Within WC, ordered Hf0.5Zr0.25Ti0.25O2 (space group C222, no. 21) (remark: doubtful: it includes the strain energy of another functional's geometry) is found to have an enthalpy of mixing ΔH_mix from the I-4m2 end members HfTiO4 and HfZrO4 of 4.961 meV per atom.